First-principles data

Formula & Symmetry & System & Method & Result & expt. \\
\hline
CaCuAlSb2 & P3m1 & biaxial ε∥ = -0.75%, (0001) plane & PBEsol & density of states within about 0.2 eV of the Fermi level 0.120 states/eV per atom; energy relative to the unstrained cell 1.368 meV/atom; mean in-plane stress, positive in tension -1.022 GPa & - \\
FeCoNi & I4mm & - & PBE & formation energy 0.0 eV per atom & - \\
ThAl & Cmcm & +1.2% uniaxial strain along [100] & AM05 & density of states within about 0.2 eV of the Fermi level 0.998 states/eV per atom; mean Fermi velocity 3.555 10⁵ m/s; energy relative to the unstrained cell 0.528 meV/atom; uniaxial stress, positive in tension 0.683 GPa & - \\
SrAl2NbO6 & R32 & - & PBE & formation energy -2.6 eV per atom & - \\
ordered Hf0.5Zr0.5O2 & Pc & +1% strain applied along the [100] axis & PBE & longest distance from Zr to its first shell of neighbours 2.298 Å; mean transverse strain -0.269 % & - \\
ordered Ga0.5Al0.5P & P3m1 & - & PET-OMAD-S+D3(BJ) (machine-learned potential) & volume 20 Å³ per atom & - \\
Fe2CoGa & P4/mmm & - & PBE & formation energy -0.1 eV per atom & - \\
VRu2IrO8 & Imm2 & at 10 gigapascals & r2SCAN & lattice constant a 6.288 Å; lattice constant b 6.335 Å; lattice constant c 6.006 Å; density 7.958 g/cm³; mean distance to the nearest neighbour 1.891 Å & - \\
copper gallium oxide (CuGaO2) & Cmc2_1 & biaxial ε∥ = +4.5%, (010) plane & rev-vdW-DF2 & lattice constant a 3.346 Å; lattice constant b 5.606 Å; lattice constant c 10.45 Å; density 5.602 g/cm³; mean distance to the nearest neighbour 1.914 Å; shortest distance from O to its first shell of neighbours 1.862 Å & unstrained CuGaO2 (R-3m): density 6.034 g/cm³ (X-ray) \\
NbSiC2 & P6_3mc & - & rVV10 & volume 13 Å³ per atom & - \\
CoNiAl2 & Cmcm & +2% (001) biaxial strain, out-of-plane dimension fixed & PBE & magnetic moment 0.1 μB per atom & - \\
Be2GaN2Cl & P-6m2 & - & PBE & electron effective mass 0.67 electron masses & - \\
ordered Mo0.75W0.25Si2 & Immm & - & PBEsol & density of states within about 0.4 eV of the Fermi level 0.126 states/eV per atom & - \\
cubic strontium zirconate & Pm-3m & +3% (111) biaxial strain, out-of-plane dimension fixed & PBEsol & hole mass (harmonic mean over directions) 1.317 m_e; energy relative to the unstrained cell 26.60 meV/atom; mean in-plane stress, positive in tension 9.999 GPa & - \\
zinc-blende Si0.5Ge0.5 & - & - & HSE06 & theoretical band gap 1.1 eV & Si0.5Ge0.5 (alloy, amorphous): optical gap 1.45 eV (film, hydrogenated a-Si,Ge:H, about 50 at.% Ge, glow discharge, Tauc plot) \\
PbGeO2 & P4/nmm & - & vdW-DF-cx & volume 17 Å³ per atom & - \\